With DFT (PBEsol), we obtain for Zr2TiVSi4 (Pmm2) a density of states within about 0.2 eV of the Fermi level of 0.520 states/eV per atom.
Calculations on a two-dimensional structure of niobium disulfide (+3% biaxial strain in its plane) with GFN1-xTB (tight binding) yield a density of states within about 0.2 eV of the Fermi level of 1.553 states/eV per atom, an energy relative to the unstrained cell of 14.61 meV/atom and a mean in-plane stress, positive in tension of 2.281 N/m.
Calculations on PdCuIn (P3m1, no. 156) (on the lattice of AuCuIn) with DFT (PBE) yield a density of states within about 0.2 eV of the Fermi level of 0.377 states/eV per atom.
Calculations on CoCuGeSi (Pmc21, no. 26) (-2.4% uniaxial strain along [010]) with optB88-vdW yield a density of states within about 0.2 eV of the Fermi level of 0.300 states/eV per atom.
With DFT-LDA, we obtain for InGaNAs (P3m1) a density of states within about 0.2 eV of the Fermi level of 0.108 states/eV per atom.
Calculations on PtPdGeSi (Pm, no. 6) (+3% biaxial strain in the (010) plane) with DFT (PBEsol) yield a density of states within about 0.2 eV of the Fermi level of 0.271 states/eV per atom, an energy relative to the unstrained cell of 11.54 meV/atom and a mean in-plane stress, positive in tension of 3.523 GPa.
In the lab, Sn (I41/amd) shows a Young's modulus of 49.9 GPa (cast). In the lab, Sn (tetragonal, I41/amd) shows a shear modulus of 18.4 GPa. Calculations on tin (P63/mmc, no. 194) with DFT (r2SCAN) yield a density of states within about 0.2 eV of the Fermi level of 0.026 states/eV per atom, a shear modulus (Hill average) of 25.55 GPa, a Young's modulus (Hill average) of 64.06 GPa, an elastic constant C11 of 80.25 GPa, an elastic constant C12 of 28.25 GPa and an elastic constant C13 of 20.84 GPa.
With DFT (PBE), we obtain for RuMnPtNi (Pmmm) a density of states within about 0.2 eV of the Fermi level of 1.199 states/eV per atom, a mean Fermi velocity of 2.866 10⁵ m/s, a spin polarisation near the Fermi level of 31.41 % and a largest spin moment on one atom of 3.137 μB.
Calculations on PtMoSe2Te2 (Pm, no. 6) with r2SCAN+rVV10 yield a density of states within about 0.2 eV of the Fermi level of 0.598 states/eV per atom.
With DFT (PBEsol), we obtain for Pd3Ni5 (P2/m, no. 10) (+2.25% shear strain between [100] and [010]) a density of states within about 0.2 eV of the Fermi level of 1.602 states/eV per atom, a spin polarisation near the Fermi level of -75.51 %, a largest spin moment on one atom of 0.771 μB, an energy relative to the unstrained cell of 2.029 meV/atom and a shear stress of 2.372 GPa.
Calculations on NbMo5 (Cmmm, no. 65) with DFT (r2SCAN) yield a density of states within about 0.2 eV of the Fermi level of 0.507 states/eV per atom.
With DFT-LDA, we obtain for Cd5SeTe4 (I4/mmm, no. 139) (at 4 GPa) a density of states within about 0.2 eV of the Fermi level of 0.411 states/eV per atom.